DFT results

1. AlSb (aluminum antimonide), p-type carriers: PBEsol on HSE06 bands + SOC drift mobility μd at room temperature 530 cm² V⁻¹ s⁻¹, weighted carrier mobility at room temperature 250 cm² V⁻¹ s⁻¹, diffusion coefficient D at room temperature 14 cm²/s, carrier momentum relaxation time τm at room temperature 120 fs, acoustic-mode share of the electrical resistance to the nearest 5 per cent 30, 300 K effective mass for conductivity calculations 0.39 m_e